First-principles data

We ran r2SCAN on an H atom (neighbours Zn at 1.72 Å (which has 3 O), In at 1.91 Å (3 O); nearest O at 2.70 and 2.79 Å) at an O vacancy holding one H (charge 0; as H on metal; the missing O was bonded to 1 In, 1 Ga and 1 Zn; nearest metals In at 1.5 Å, Ga at 1.8 Å, Zn at 2.2 Å, Zn at 3.4 Å and Zn at 3.5 Å) in amorphous InGaZnO4 of low density (5.24 g/cm³) (remark: not checked against measurements; a learned potential made the glass; this form is never the stable one in HSE06) and found that its ¹H a_iso is 352 MHz, its principal hyperfine parameter Aii of ¹H (smallest in magnitude) is 350 MHz, its ¹H A-tensor principal value (middle by absolute value) is 352 MHz and its largest-magnitude principal value of the ¹H hyperfine tensor is 355 MHz.